Simulation summary

At the DFT (PBEsol) level, monoclinic silver(I) tellurite in C2/m shows a minimum first-shell distance around Ag of 2.049 angstrom and a longest Ag bond length in the first coordination shell of 2.474 angstrom. According to DFT (PBEsol), AgPd6AuSn4 in C2/m has a minimum first-shell distance around Ag of 2.821 angstrom and a longest Ag bond length in the first coordination shell of 3.082 angstrom. According to DFT (PBE), cubic CoAgK2F6 in Fm-3m (remark: doubtful) has a minimum first-shell distance around Ag of 2.326 angstrom and a longest Ag bond length in the first coordination shell of 2.326 angstrom. According to DFT (PBEsol), monoclinic Ag2AsO3F in C2/c has a minimum first-shell distance around Ag of 2.293 angstrom and a longest Ag bond length in the first coordination shell of 2.695 angstrom. According to DFT (PBEsol), monoclinic AuAgK4SbAs in Cm has a minimum first-shell distance around Ag of 2.524 angstrom and a longest Ag bond length in the first coordination shell of 2.666 angstrom. At the DFT (PBE) level, monoclinic AgHgPd2 in C2/m shows a minimum first-shell distance around Ag of 2.849 angstrom and a longest Ag bond length in the first coordination shell of 2.986 angstrom. According to DFT (PBE), RhAg2Cu2Al5 in Cm has a minimum first-shell distance around Ag of 2.611 angstrom and a longest Ag bond length in the first coordination shell of 2.928 angstrom. At the r2SCAN meta-GGA level, monoclinic Al5Cu4Ag in C2/m shows a minimum first-shell distance around Ag of 2.651 angstrom and a longest Ag bond length in the first coordination shell of 2.735 angstrom. According to DFT (PBE), monoclinic Al2CuAg in Cm has a minimum first-shell distance around Ag of 2.653 angstrom and a longest Ag bond length in the first coordination shell of 3.019 angstrom. According to r2SCAN meta-GGA, monoclinic AlAg in Pm has a minimum first-shell distance around Ag of 2.719 angstrom and a longest Ag bond length in the first coordination shell of 2.945 angstrom. At the DFT (PBE) level, monoclinic Ir2Ag3LiO6 in C2/m shows a minimum first-shell distance around Ag of 2.129 angstrom and a longest Ag bond length in the first coordination shell of 2.129 angstrom.